Computed values

* Hf2TiCN2 [Imm2]: DFT-r2SCAN density of states within about 0.2 eV of the Fermi energy 0.305 states/eV per atom
* Pd6Ge2Si [P-62m], +3.6% biaxial strain in the (0001) plane, other dimensions held: DFT-PBEsol density of states within about 0.2 eV of the Fermi energy 0.277 states/eV per atom
* AgS [F-43m], on the lattice of AgSe: DFT-r2SCAN density of states within about 0.2 eV of the Fermi energy 1.122 states/eV per atom, average vF 3.948 10⁵ m/s
* ZrVS4 [P-6m2]: DFT-r2SCAN (remark: doubtful) density of states within about 0.2 eV of the Fermi energy 0.170 states/eV per atom, near-EF spin polarization 20.05 %
* Nb2CN [P4/mmm], +1% biaxial strain in the (001) plane: SCAN density of states within about 0.2 eV of the Fermi energy 0.444 states/eV per atom, average vF 7.994 10⁵ m/s, mean in-plane stress (negative in compression) 6.449 GPa
* Al2NAs [Pmn21]: DFT-PBE density of states within about 0.2 eV of the Fermi energy 0.076 states/eV per atom
* WCu [R-3m]: DFT-PBE density of states within about 0.2 eV of the Fermi energy 0.616 states/eV per atom, average vF 5.647 10⁵ m/s
* ReMoO6 [Amm2]: rev-vdW-DF2 density of states within about 0.2 eV of the Fermi energy 0.194 states/eV per atom